Simulation summary

| compound | space group | case | method | remark | result |
|---|---|---|---|---|---|
| gaseous Se(CF3)Cl | - | name: chloro(trifluoromethyl)selenium | ωB97X-D3(BJ) | - | Hirshfeld charge on the Se atom 0.12 e; Hirshfeld charge on the trifluoromethyl ligand -0.05 e; Hirshfeld charge on the Cl atom -0.07 e |
| an adlayer of NH on Si/Ti-terminated C54-TiSi2(131) (axes a < b < c) | - | 1.11 nm² cell | rev-vdW-DF2 | the surface itself rearranges; at best metastable in rev-vdW-DF2; a forced packing, past saturation | work function (17.2 per nm²) 3.23 eV; mean Bader charge per adsorbate (17.2 per nm²) -1.37 e |
| second intermediate in the aqueous cleavage of the Si-O bond of Si(OSiH3)F2-OSiH3 (a cluster model of SiO2) by F⁻ | - | 3 further explicit waters, etchant at 1 mol/L, associative path; at this point: adduct | ωB97M-V/SMD//B3LYP-D4 | - | Si-O Wiberg bond order (bond to the leaving group) 0.60; intrinsic atomic orbital charge on the central Si 1.93 e; intrinsic atomic orbital charge on the leaving O -1.03 e |
| 4H-SiC | - | substitutional fluorine impurity at the carbon site next to an oxygen interstitial (F_{C}–O_{i}), 4H polytype, charge 0, spin 1/2, on the quasi-cubic site of C, about Cs symmetry, nucleus: Si with 4 C at 1.88 to 1.92 Å, 2.85 Å from the atom with the most spin, mean of 2 alike | DFT-HSE06 | probably depends on the cell's size; the isotropic part lacks core polarization | principal ²⁹Si hyperfine value (smallest in size) -27.6 MHz; principal ²⁹Si hyperfine value (middle in size) -28.3 MHz; principal ²⁹Si hyperfine value (largest in size) -35.6 MHz |
| gas-phase dissociation ZnMe(SiMe3) → ZnMe + SiMe3 | - | - | ωB97M-V//ωB97X-D3(BJ) | not checked against measurements | bond dissociation energy at 0 K 2.97 eV |
| non-crystalline In-Zn oxide of metal composition In:Zn = 1:5 | - | Zn atom (bonded to 4 O; 3.50 Å from the defect) at an O vacancy (charge 0; the missing O was bonded to 4 Zn; nearest metals Zn at 1.7 Å, Zn at 1.9 Å, Zn at 2.1 Å, Zn at 2.8 Å and Zn at 2.9 Å) | LAK on r²SCAN geometries | such values missed their lab check; a learned potential made the glass; it may ionize in a larger cell | quadrupole coupling C_Q of ⁶⁷Zn -20.7 MHz |
| AlN(10-10), with one OH on each top Al and one H on each top N, after adsorbing 6.5 HF per nm² | - | removal of one surface atom as AlF3(g), 0.93 nm² supercell | RPBE//r²SCAN+rVV10 | not checked against measurements; a rebuilt layer, which a real surface needn't reach; an upper bound; the starting surface has a lower form | removal energy (at the easiest site found, with any ligands taken from the surface) 2.38 eV |
| a-InGaZnO (In:Ga:Zn = 10:1:1) | - | O atom (bonded to 4 In; 2.98 Å from the defect) at an O vacancy (charge 0; the missing O was bonded to 3 In; nearest metals In at 1.7 Å, In at 2.1 Å, In at 2.1 Å, In at 3.1 Å and In at 3.6 Å) | LAK on r²SCAN geometries | such values missed their lab check; a learned potential made the glass | quadrupole coupling C_Q of ¹⁷O -1.38 MHz |
| c-Si | - | substitutional antimony impurity next to a silicon vacancy (SbSi–VSi), charge -2, spin 1/2, about D3d symmetry, nucleus: Si with 4 Si at 2.36 to 2.37 Å, 6.06 Å from the atom with the most spin, mean of 6 alike | PBEsol on HSE06 geometries | probably depends on the cell's size; sensitive to the k-mesh | net spin on the atom (in its Voronoi cell) 0.007 electrons |
| gaseous GeMe(NMe2)⁺ | - | doublet, cation of: (dimethylamido)(methyl)germanium | ωB97X-D3(BJ) | - | zero-point energy 3.251 eV |
| cristobalite-like GeSe2 | I-42d | substitutional nitrogen impurity at the selenium site (NSe), under the most favourable growth conditions for the dopant, Δμ_N = -1.03 eV and Δμ_Se = -0.42 eV relative to the elemental phases | r²SCAN+rVV10 with HSE06 band edges + a polaron self-interaction correction | not checked against measurements | formation energy with Fermi level at valence band top (charge 0) 3.08 eV |
| surface reaction Al(CH3CH(CH2)CH3)2(ads) + ScCl3(ads) → Al(CH3CH(CH2)CH3)2Cl(ads) + ScCl2(ads) on Al/Sc-terminated Al3Sc(111) | - | - | harmonic transition-state theory on r²SCAN+rVV10//rev-vdW-DF2 | the same calculation in rev-vdW-DF2 missed its lab check on barriers | log10 of the forward rate constant in s⁻¹ (200 °C, per site at unit coverages) 0.7; log10 of the forward rate constant in s⁻¹ (300 °C, per site at unit coverages) 2.9; log10 of the forward rate constant in s⁻¹ (400 °C, per site at unit coverages) 4.4; log10 of the backward rate constant in s⁻¹ (300 °C, per site at unit coverages) 9.8 |
| wurtzite-type GaN with zinc substituted on 8.33% and hafnium on 8.33% of the cation sites | - | (0001) thin film under -2% biaxial strain, one quasirandom Ga40Zn4Hf4N48 supercell, monodomain state | DFT-PBEsol | the same calculation in r2SCAN+rVV10 missed its lab check | piezoelectric constant d33,f of a clamped film (along its normal) 2.07 pm/V |
| gas-phase dissociative electron attachment e⁻ + Ru(allyl)2(cod) → Ru(allyl)(cod)⁻ + allyl | - | cod: 1,5-cyclooctadiene | PBE0-D3(BJ)//ωB97X-D3(BJ) | not checked against measurements | thermochemical threshold energy at 0 K 1.13 eV |
| amorphous In-Ga-Zn oxide (In:Ga:Zn = 1:2:1) | - | Ga atom (bonded to 4 O; to 5 O without the defect; 2.31 Å from the defect) at an O vacancy holding one H (charge +1; as H on metal; the missing O was bonded to 3 Ga; nearest metals Ga at 1.9 Å, Ga at 2.3 Å, Ga at 2.3 Å, Zn at 2.5 Å and Ga at 3.4 Å) | DFT-r2SCAN | such values missed their lab check; a learned potential made the glass | quadrupole coupling C_Q of ⁷¹Ga -20.5 MHz; field-gradient asymmetry η 0.66 |
| electron-attachment-induced fragmentation of vapor-phase SF5Cl into SF5⁻ and neutral Cl | - | - | B2GP-PLYP-D3(BJ)//ωB97X-D3(BJ) | not checked against measurements | thermochemical threshold energy at 0 K -1.70 eV |
| Mo(110) slab with a p(2×1) array of O adatoms in threefold-coordinated hollows (½ monolayer) | - | C atom (in C8H10O2Ru; bonded to 3 C and Ru; one of 2 alike) of reacted tricarbonyl(2,3-dimethylbutadiene)ruthenium (split into C8H10O2Ru (on Mo and O) and CO (on Mo)), 0.89 nm⁻² coverage | RPBE ΔSCF on r²SCAN+rVV10 geometries | its lab check passed, but had no case like this; other products may be lower | core-level C 1s binding energy (from the Fermi level, calibrated to one measured line) 284.84 eV |
| anatase TiO2 supercell of 16 formula units with 1 Ti replaced by Al and 1 H added interstitially | - | lowest in energy of the arrangements tried, cell shape and volume relaxed, space group P1, parent anatase cell axes with a ≤ b | DFT (LDA) | the same calculation in r2SCAN+rVV10 missed its lab check | soft-mode frequency along a 257 cm-1; soft-mode frequency along b 251 cm-1; soft-mode frequency along c 339 cm-1; soft-mode share of the ionic permittivity along a 0.36; soft-mode share of the ionic permittivity along b 0.29; soft-mode share of the ionic permittivity along c 0.16 |
| β-Si3N4(0001) with mixed NH2 (6.0 per nm²) and NH (6.0 per nm²) termination | - | reaction N-H* + RuCp2 → N-Ru(C5H5)* + CpH (first ligand exchange), 1.50 nm² supercell | r²SCAN+rVV10 | - | zero-point correction to the activation barrier (from the adsorbed state) -0.14 eV; zero-point correction to the transition-state energy (relative to the separated reactants) -0.12 eV; zero-point correction to the adsorption energy before reaction 0.02 eV; zero-point correction to the reaction energy (from the separated reactants to the separated products) -0.10 eV |
| tetragonal (P42/nmc) Hf0.5Zr0.5O2 doped with 12.5 at.% Ce (cation basis) | - | stress-free, Hf14Zr14Ce4O64 SQS supercell, one configuration | DFT-PBEsol | the same calculation in r2SCAN+rVV10 missed its lab check | mean static permittivity (at fixed strain) 57.2; lowest principal static permittivity (at fixed strain) 22.5; middle principal static permittivity (at fixed strain) 67.8; highest principal static permittivity (at fixed strain) 81.3 |
| sapphire (Al2O3) | - | interstitial oxygen next to interstitial oxygen (O_{i}–O_{i}), charge 0, atom: O with 1 O at 1.38 Å and 2 Al at 1.75 to 1.80 Å, part of the defect | DFT-r2SCAN | - | Bader charge of O (ground state) -0.86 e; change in the Bader charge of O (from the perfect crystal) 0.81 e |
| 6-atom Ti cluster on the W(110) surface | - | no chemical reaction with the support | r²SCAN+rVV10 | this method missed its lab check | energy of the heaped or upright form less the flat-lying form 2.23 eV |
| the gas-phase dissociative electron attachment e⁻ + AuMe(PH3) → AuMe⁻ + PH3 | - | - | PBE0-D3(BJ)//ωB97X-D3(BJ) | not checked against measurements | thermochemical threshold energy at 0 K 0.89 eV |
| the gas-phase dissociative electron attachment e⁻ + ZnMeEt → ZnMe⁻ + C2H5 | - | - | B2GP-PLYP-D3(BJ)//ωB97X-D3(BJ) | not checked against measurements | thermochemical threshold energy at 0 K 2.05 eV |